First-principles data

At the GGA-PBEsol level, Zr<sub>2</sub>PtZn (space group P4mm) shows a density of states within about 0.2 eV of the Fermi energy of 0.606 states/eV per atom.

At the GGA-PBEsol level, a slab cut parallel to the (001) plane of NiAl<sub>2</sub> (about 12 Å thick ({001} on the underlying tetragonal axes), with Sn for the outermost Al) (remark: doubtful) shows a density of states within about 0.2 eV of the Fermi energy of 0.315 states/eV per atom.

According to GGA-PBEsol, the (100) surface of ThRu2Ge2 (space group I4/mmm) (4.2 Å film) has a density of states within about 0.2 eV of the Fermi energy of 0.867 states/eV per atom.

According to DFT-LDA, cubic ZrN has a density of states within about 0.2 eV of the Fermi energy of 0.322 states/eV per atom and a mean Fermi velocity ⟨v<sub>F</sub>⟩ of 10.52 10⁵ m/s.

According to GGA-PBE, the (11-20) surface of Mn2SbBi (space group P-6m2) (6.3 Å film) has a density of states within about 0.2 eV of the Fermi energy of 0.500 states/eV per atom, a degree of spin polarisation around E<sub>F</sub> of -5.64 % and a highest spin moment of any atom of 3.711 μB.

According to PBE+rVV10L, CaNiZnP<sub>2</sub> (space group I-4m2) has a density of states within about 0.2 eV of the Fermi energy of 0.451 states/eV per atom.

At the GGA-PBEsol level, the (010) surface of TiVO4 (space group Cmmm) (13.0 Å film) shows a density of states within about 0.2 eV of the Fermi energy of 0.372 states/eV per atom, a degree of spin polarisation around E<sub>F</sub> of 99.58 % and a highest spin moment of any atom of 1.067 μB.

According to rev-vdW-DF2, the (11-20) surface of hexagonal Nb2MoCN2 (space group P-6m2, no. 187) (5.9 Å slab) has a density of states within about 0.2 eV of the Fermi energy of 0.648 states/eV per atom.

At the DFT-LDA level, HfTiC (space group R3m) shows a density of states within about 0.2 eV of the Fermi energy of 0.573 states/eV per atom and a mean Fermi velocity ⟨v<sub>F</sub>⟩ of 3.249 10⁵ m/s.

At the r²SCAN level, CuAuSn (space group I4/mmm) shows a density of states within about 0.2 eV of the Fermi energy of 0.282 states/eV per atom.

According to GGA-PBE, the (010) surface of SrZn2Si2 (space group Imm2) (8.9 Å film) (remark: doubtful) has a density of states within about 0.2 eV of the Fermi energy of 0.398 states/eV per atom.

At the GGA-PBE level, the (11-20) surface of NiCuAl<sub>3</sub> (space group P3m1) (6.1 Å film) shows a density of states within about 0.2 eV of the Fermi energy of 0.359 states/eV per atom.

According to GGA-PBE, Si3C (space group P3m1) has a density of states within about 0.2 eV of the Fermi energy of 0.215 states/eV per atom and a mean Fermi velocity ⟨v<sub>F</sub>⟩ of 4.912 10⁵ m/s.

At the GGA-PBEsol level, the (311) surface of Al (space group Fm-3m) (10.9 Å film) shows a density of states within about 0.2 eV of the Fermi energy of 0.441 states/eV per atom.

At the GGA-PBE level, PdNiGe<sub>2</sub> (space group P2<sub>1</sub>/m) shows a density of states within about 0.2 eV of the Fermi energy of 0.369 states/eV per atom.

According to GGA-PBE, a slab cut parallel to the (10-10) plane of TaN (about 8 Å thick, with Zr for the outermost Ta) has a density of states within about 0.2 eV of the Fermi energy of 0.395 states/eV per atom.